{"compound": "amorphous 1:4:1 indium-gallium-zinc oxide", "system": "O atom (bonded to 3 Ga; 3.79 Å from the defect) at an O vacancy holding two H (charge 0; as two H on metals; the missing O was bonded to 2 Ga and 1 Zn; nearest metals Ga at 1.8 Å, Ga at 2.4 Å, Zn at 2.6 Å, Ga at 3.0 Å and Ga at 3.6 Å)", "method": "r²SCAN", "remark": "not checked against measurements; a learned potential made the glass; includes a lasting rearrangement of the glass; with the core hole its sign may differ", "ΔEB(O 1s, initial state) with respect to the pristine-film O average [eV]": 0.40, "initial-state contribution to the O 1s binding energy shift, referenced to the same atom with no defect present [eV]": -0.37}
{"compound": "amorphous Ga-Zn oxide (Ga:Zn = 2:1)", "system": "O atom (bonded to 2 Ga and 2 Zn; to 2 Ga and 1 Zn without the defect; 2.57 Å from the defect) at an O vacancy with one H 3.6 Å away (charge -1; as H on metal; the missing O was bonded to 2 Ga and 1 Zn; the metals nearest to the vacant site are Ga at 1.5 Å, Ga at 1.6 Å, Zn at 2.1 Å, Ga at 3.2 Å and Ga at 3.2 Å)", "method": "r²SCAN", "remark": "not checked against measurements; a learned potential made the glass; metals trap two of the electrons; includes a lasting rearrangement of the glass; without the cell's charged background, about 0.2 eV higher per unit of positive charge; with the core hole its sign may differ", "ΔEB(O 1s, initial state) with respect to the pristine-film O average [eV]": -0.23, "initial-state contribution to the O 1s binding energy shift, referenced to the same atom with no defect present [eV]": 0.02}
{"compound": "amorphous InGaO_x (In/Ga = 1/2)", "system": "O atom (neighbours Ga at 1.83 Å (which has 4 O), Ga at 1.89 Å (4 O), In at 2.16 Å (4 O)), pristine structure from quench run 4", "method": "r²SCAN", "remark": "not checked against measurements; a learned potential made the glass", "ΔEB(O 1s, initial state) with respect to the pristine-film O average [eV]": 0.65}
{"compound": "amorphous InGaO_x (In/Ga = 2/1)", "system": "O atom (bonded to 3 In; 3.86 Å from the defect) at an O vacancy holding one H (charge -1; as H on metal; the missing O was bonded to 4 In; nearest metals In at 2.0 Å, In at 2.2 Å, In at 2.4 Å, In at 2.6 Å and Ga at 3.4 Å)", "method": "r²SCAN", "remark": "not checked against measurements; a learned potential made the glass; it may ionize in a larger cell; metals trap two of the electrons, and in HSE06 such forms are almost never as stable as charge +1; includes a lasting rearrangement of the glass; without the cell's charged background, about 0.2 eV higher per unit of positive charge; with the core hole its sign may differ", "ΔEB(O 1s, initial state) with respect to the pristine-film O average [eV]": -0.14, "initial-state contribution to the O 1s binding energy shift, referenced to the same atom with no defect present [eV]": 0.27}
{"compound": "amorphous GaZnO_x (Ga/Zn = 5/1)", "system": "O atom (bonded to 2 Ga and 1 Zn; 3.88 Å from the defect) at an O vacancy with one H 2.4 Å away (charge -1; as H on metal; the missing O was bonded to 3 Ga; the metals nearest to the vacant site are Ga at 1.5 Å, Ga at 1.7 Å, Ga at 2.1 Å, Ga at 3.1 Å and Zn at 3.4 Å)", "method": "r²SCAN", "remark": "not checked against measurements; a learned potential made the glass; metals trap two of the electrons; without the cell's charged background, about 0.2 eV higher per unit of positive charge; with the core hole its sign may differ", "ΔEB(O 1s, initial state) with respect to the pristine-film O average [eV]": -0.11, "initial-state contribution to the O 1s binding energy shift, referenced to the same atom with no defect present [eV]": -0.07}
{"compound": "amorphous 2:1:3 indium-gallium-zinc oxide", "system": "O atom (bonded to 2 Ga and 1 Zn; 2.57 Å from the defect) at an O vacancy (charge +2; the missing O was bonded to 1 Ga and 3 Zn; nearest metals Zn at 2.2 Å, Ga at 2.2 Å, Zn at 2.2 Å, Zn at 2.6 Å and Ga at 3.2 Å)", "method": "r²SCAN", "remark": "not checked against measurements; a learned potential made the glass; includes a lasting rearrangement of the glass; without the cell's charged background, about 0.2 eV higher per unit of positive charge; with the core hole its sign may differ", "ΔEB(O 1s, initial state) with respect to the pristine-film O average [eV]": 0.72, "initial-state contribution to the O 1s binding energy shift, referenced to the same atom with no defect present [eV]": 0.27}
{"compound": "amorphous InGaO_x (In/Ga = 1/5)", "system": "O atom (bonded to 2 In and 2 Ga; 3.21 Å from the defect) at an O vacancy (charge 0; the missing O was bonded to 1 In and 2 Ga; nearest metals Ga at 1.5 Å, In at 1.8 Å, Ga at 2.3 Å, Ga at 3.2 Å and Ga at 3.4 Å)", "method": "r²SCAN", "remark": "not checked against measurements; a learned potential made the glass; with the core hole its sign may differ", "ΔEB(O 1s, initial state) with respect to the pristine-film O average [eV]": 0.18, "initial-state contribution to the O 1s binding energy shift, referenced to the same atom with no defect present [eV]": -0.25}
{"compound": "amorphous 2:3:1 indium-gallium-zinc oxide", "system": "O atom (bonded to 1 In and 3 Ga; to 1 In and 2 Ga without the defect; 3.58 Å from the defect) at an O vacancy holding one H (charge -1; as H on metal; the missing O was bonded to 1 In and 2 Ga; nearest metals In at 1.8 Å, Ga at 1.8 Å, Ga at 2.4 Å, Zn at 2.8 Å and In at 2.9 Å)", "method": "r²SCAN", "remark": "not checked against measurements; a learned potential made the glass; metals trap two of the electrons, and in HSE06 such forms are almost never as stable as charge +1; without the cell's charged background, about 0.2 eV higher per unit of positive charge; with the core hole its sign may differ", "ΔEB(O 1s, initial state) with respect to the pristine-film O average [eV]": -0.08, "initial-state contribution to the O 1s binding energy shift, referenced to the same atom with no defect present [eV]": -0.02}